DFT results

Ga2BiAlO6 in Cm / r²SCAN (remark: doubtful) / orientationally averaged effective hole mass (harmonic average): 1.482 m_0
monoclinic Mg4SeTe3 in Cm, no. 8, -1.5% biaxial strain in the (001) plane / B3LYP / calculated lowest direct band-gap energy E_dir: 3.292 eV
Zn3Bi in I4/mmm / PBE / atomic volume: 20.6 A^3/atom
rock-salt TiN in Fm-3m, no. 225, -0.75% uniaxial strain along [111] / PET-MAD-S 1.6 (machine-learned potential) (remark: without LO-TO splitting) / maximum zone-center phonon frequency (no LO-TO splitting): 537 1/cm
rhombohedral La2NP in R-3m, no. 166, -3% biaxial strain in the (0001) plane / PBEsol / Fermi velocity averaged over the Fermi surface: 3.548 10⁵ m/s
MgCdSn2O6 in R3, +1.5% uniaxial strain along [0001] / PBEsol / orientationally averaged effective hole mass (harmonic average): 2.160 m_0 / E_strain: 1.137 meV per atom / σ (uniaxial, tension positive): 2.267 GPa
tetragonal AgZr in P4/mmm, no. 123 / r²SCAN / heat of formation: 0.00 eV per atom
YInO3 in R3c / MACE-MPA-0 (machine-learned potential) / modulus of rigidity (Hill average): 57.42 GPa / modulus of elasticity (Hill average): 152.2 GPa / elastic modulus C11: 244.7 GPa / elastic modulus C12: 132.3 GPa / elastic modulus C13: 97.38 GPa / elastic modulus C33: 186.8 GPa